Simulation summary

[DFT (r2SCAN)] Ru (space group P63/mmc), ordered alloy with Ti substituting for 1 of 16 Ru atoms, cell formula Ru15Ti, SG P-6m2, charge 0, tensile axis [0001], other σ_ij = 0 (remark: run without spin, though a magnetic state lies lower at the highest stress): spacing of the Ru-Ru neighbours stretched most by the load at 12.5% strain in tension = 3.026 Å, spacing of the Ru-Ru neighbours stretched most by the load at 15% strain in tension = 3.134 Å